Simulation summary

Within HSE06@PBE, ordered Mg<sub>0.5</sub>Hg<sub>0.5</sub>Se(11-20) (space group R3m, #160) (10.7 Å film) is found to have a theoretical min. direct gap of 1.905 eV.